Calculated properties

With HSE06, we obtain for the Ni-Sb pair (Ni_i–Sb_Si) in Si a net magnetic moment of the defect with charge +1 of 0 Bohr magnetons.
With r2SCAN, we obtain for the (110) surface of PtAlSi in F-43m (ending in half a plane of PtAlSi over PtAlSi) a γ_surf of 1.52 J/m^2.